Computed values

compound	space group	case	measured	theory	remark	ΔE_f [eV/atom]
trigonal Ta3Nb2VN6	P31m	-	-	PBE	-	-1.15
In4Se3S	R3m	-	-	LDA	doubtful: it includes the strain energy of another functional's geometry	-0.50
Zr3Al	Pm-3m	-	-	PBE	-	-0.30
monoclinic CoAuC2Se2	Pc	-	-	PBE	-	0.75
monoclinic RuNiGeSi	P2_1/m	-	-	SevenNet-0 (machine-learned potential)	-	-0.45
cubic AlAs	-	-	formation enthalpy -27.8 kcal/mol (298 K)	PBE+D4	doubtful: it includes the strain energy of another functional's geometry	-0.41
trigonal In6As3SbP2	P31m	-	-	PET-OMAD-S+D3(BJ) (machine-learned potential)	-	-0.10
cubic SrHg	Pm-3m	-	-	RPBE	-	-0.47
tetragonal Cs2AgInCl2F4	I4/mmm	-	-	PET-MAD-S 1.6 (machine-learned potential)	-	-2.29
orthorhombic Ta3ZrNb2Sn2	Pmm2	-	-	PBEsol	-	-0.14
delta-GaSe	P6_3mc	freestanding sheet, 1 layer	-	PET-OMat-S+D3(BJ) (machine-learned potential)	-	-0.50
CuPt-ordered InGaP2	R3m	-	-	MACE-MPA-0 (machine-learned potential)	-	-0.17
monoclinic K2NaTaNb2O9	Pm	-	-	r2SCAN	-	-2.85
C2GeSi5	Cm	-	-	PBE	-	0.44
chalcopyrite MgSnP2	-	-	-	PBE	-	-0.33
monoclinic Li3GaAl2O6	C2/m	-	-	LDA	doubtful: it includes the strain energy of another functional's geometry	-2.86
Sc3B5As4P4	Pm	-	-	r2SCAN	doubtful: it includes the strain energy of another functional's geometry	-0.37
hexagonal Co2PBr	P-6m2	-	-	PBEsol	-	-0.26
TaWO4	Cmmm	-	-	LDA	-	-2.62
hexagonal ThCoPb	P-62m	-	-	r2SCAN	-	-0.24
tetragonal Nb4C5	I4/m	-	-	PBE	-	-0.09
rhombohedral Sn8Sb4BrCl3	R-3m	-	-	SCAN	doubtful: it includes the strain energy of another functional's geometry	-0.28
La2ScTiO6	I4/m	-	-	MACE-MPA-0 (machine-learned potential)	-	-3.50
monoclinic BiSbTe3	C2/m	freestanding sheet, 1 layer	-	PET-OMAD-S+D3(BJ) (machine-learned potential)	-	-0.03
CoAuSi2	Pmn21	-	-	PBEsol	doubtful: it includes the strain energy of another functional's geometry	-0.22
NbWS2Se2	Cm	-	-	r2SCAN	doubtful: it includes the strain energy of another functional's geometry	-0.87
Y4C4IBr3	-	freestanding sheet	-	PBE	-	-1.14
orthorhombic Na2SrCdSb2	Pmc2_1	-	-	PW91	doubtful: it includes the strain energy of another functional's geometry	-0.63
β-quartz GeO2	P6222	-	GeO2 (hexagonal, P3121): formation enthalpy -557.82 kJ/mol, or -1.9271 eV/atom (298 K)	WC	-	-1.46
CoFe	Cmmm	-	-	LDA	doubtful: it includes the strain energy of another functional's geometry	0.05
LaNi2As2	I4/mmm	-	-	PBEsol	-	-0.89
ZrSn2SeS5	-	freestanding sheet	-	rSCAN	doubtful: it includes the strain energy of another functional's geometry	-0.87